Simulation summary

Ag2BeGeS4 (I-4)
functional: HSE
net magnetic moment: 0.0 μB/atom

MoGeAs(001) (C2/m)
functional: r²SCAN
adsorption energy of whole H2 in r2SCAN: -0.32 eV

tetragonal SrSnO3(100) (I4/mcm)
functional: r²SCAN
surface energy: 1.4 J/m2

inverse perovskite Ti3AlN(100)
functional: r²SCAN
adsorption energy of whole H2O in r2SCAN: -0.94 eV

C2SO4F4 (P21/c)
functional: r²SCAN+rVV10
density: 2.33 g/cm³
energy above competing phases: 171 meV/atom
cohesive energy: 4.50 eV/atom

Sb2TeSe2 (R-3m)
functional: r²SCAN+rVV10
shear modulus: 21 GPa
Young's modulus: 53 GPa

Hf3Te2 (I4/mmm)
functional: vdW-DF-cx
formation energy: -0.6 eV/atom

CsLiCdTe2 (I-4m2)
functional: HSE
calculated least direct gap: 2.38 eV
calculated band gap with spin-orbit coupling: 2.10 eV
density: 4.87 g/cm³
energy above competing phases: -38 meV/atom